ZnAuNd₂Si₂ in P-6m2; optB88-vdW+U+SOC; density of states within about 0.2 eV of the Fermi energy 0.664 states/eV per atom; highest spin magnetic moment among all atomic sites 2.901 Bohr magnetons; magnitude of the largest atomic orbital magnetic moment 1.398 Bohr magnetons